K2GdCuMo2O10 (P-1)
functional: HSE06 hybrid DFT
magnetic moment: 0.0 μB/atom

SrAlGeH (P3m1)
functional: HSE06 hybrid DFT
magnetic moment: 0.0 μB/atom

NiMn₂WO₆ (R3)
functional: GGA-PBE
magnetic moment: 0.0 μB/atom

RbFe₂SbO₅ (P2/c)
functional: r²SCAN+U
magnetic moment: 0.0 μB/atom

Zr₆CoHgSe (P6̄)
functional: r2SCAN meta-GGA
magnetic moment: 0.0 μB/atom

Fe2CrSbO6 (P1)
functional: r²SCAN+U
magnetic moment: 0.5 μB/atom

NaMnFeF₇ (C2/c)
functional: r²SCAN+U
magnetic moment: 0.1 μB/atom

Cs₃TaTe₄ (R3c)
functional: r2SCAN meta-GGA
magnetic moment: 0.0 μB/atom

BaAg2ZrS4 (I222)
functional: HSE06 hybrid DFT
magnetic moment: 0.0 μB/atom

Rb2CrMoF6 (Fm-3m)
functional: GGA-PBE
magnetic moment: 0.8 μB/atom

Rh2FeGa (I4/mmm)
functional: r2SCAN meta-GGA
magnetic moment: 1.1 μB/atom

SrPd₂B₂C (I4/mmm)
functional: r2SCAN meta-GGA
magnetic moment: 0.0 μB/atom

BaIr₂Se₄ (P2/m)
functional: r²SCAN+rVV10
magnetic moment: 0.0 μB/atom

Ta₄RuC₃ (P3m1)
functional: r2SCAN meta-GGA
magnetic moment: 0.0 μB/atom

HfTa2Ni2Si3 (Cmcm)
functional: GGA-PBE
magnetic moment: 0.0 μB/atom

SrAl₂ThO₆ (I4/mmm)
functional: r2SCAN meta-GGA
magnetic moment: 0.0 μB/atom

Sr₂BC₂N₂(CN) (Cmc2₁)
functional: r2SCAN meta-GGA
magnetic moment: 0.0 μB/atom

Li2Mg3Ge2 (Ibam)
functional: r2SCAN meta-GGA
magnetic moment: 0.0 μB/atom

Li₅NCl₂ (R3̄m)
functional: r2SCAN meta-GGA
magnetic moment: 0.0 μB/atom

K₂CrReO₆ (Fm3̄m)
functional: r2SCAN meta-GGA
magnetic moment: 0.0 μB/atom

Mn₇O₁₂ (Im3̄)
functional: r²SCAN+U
magnetic moment: 1.3 μB/atom

Cs₂WF₆ (P3̄m1)
functional: r²SCAN+U
remark: the magnetic order is undecided
magnetic moment: 0.2 μB/atom

Na₂MnBr₄ (Cmmm)
functional: r²SCAN+U
remark: the magnetic order is undecided
magnetic moment: 0.7 μB/atom

Be₂C (Fm3̄m)
functional: HSE06+D3
magnetic moment: 0.0 μB/atom